Compound; Space group; Theory; N(E) within ~0.2 eV of E_F [states/eV per atom]; Direction-averaged Drude plasma frequency [eV]; in-plane Drude plasma frequency [eV]; c-axis unscreened plasma energy [eV]; ⟨ρλ⟩ (orientational average) [10⁻¹⁶ Ω m²]; in-plane ρλ product [10⁻¹⁶ Ω m²]
tetragonal ScYAs; P4/nmm; r²SCAN; 0.733; 2.943; 3.495; 1.247; 18.81; 13.49